DFT results

At the PBEsol level, MgPb3Se4 [R-3m] (+1.5% uniaxial strain along [1-100]) shows a calculated smallest direct gap of 0.292 eV.

According to r2SCAN, ZrMoSi [Pnma] (-2% biaxial strain in the (100) plane) has a lattice constant a of 7.105 Å, a lattice constant b of 3.455 Å, a lattice constant c of 8.055 Å, a density of 7.232 g/cm³, a mean distance to the nearest neighbour of 2.576 Å and a shortest distance from Zr to its first shell of neighbours of 2.743 Å.

According to BEEF-vdW, Hg5MgS6 [C222] has a shear modulus (Hill average) of 14.30 GPa, a Young's modulus (Hill average) of 38.90 GPa, a Poisson's ratio (Hill average) of 0.360, a longitudinal speed of sound in a polycrystal of 3.231 km/s, a transverse speed of sound in a polycrystal of 1.512 km/s and an elastic Debye temperature of 169.0 K.

At the r2SCAN level, Cu2VGe [I4/mmm] (+2% uniaxial strain along [110]) shows a lattice constant a of 3.623 Å, a lattice constant c of 7.944 Å, a density of 7.984 g/cm³, a mean distance to the nearest neighbour of 2.538 Å, a shortest distance from Ge to its first shell of neighbours of 2.538 Å and a longest distance from Ge to its first shell of neighbours of 2.688 Å.

According to vdW-DF3-opt1, Y5SbBi4 [I4/m] has a density of states within about 0.2 eV of the Fermi level of 0.150 states/eV per atom.

At the HSE06+D3 level, C24H14N2O2Se2 [P21/c] shows a density of 1.833 g/cm³, a mean distance to the nearest neighbour of 1.191 Å, a lattice constant a of 6.632 Å, a lattice constant b of 4.747 Å, a lattice constant c of 29.97 Å and a β of the conventional cell of 92.03 °.

At the vdW-DF-cx level, RuSc6Te2 [P-62m] (remark: doubtful: the cells may differ in a second way, such as a distortion that only some of them made, so their differences needn't come from the stated change) shows a density of states within about 0.2 eV of the Fermi level of 1.051 states/eV per atom.

According to SevenNet-0 (machine-learned potential), Ag2NiGeSe4 [Pmn21] has a lowest optical phonon at the zone centre (negative if imaginary) of 25.05 cm⁻¹.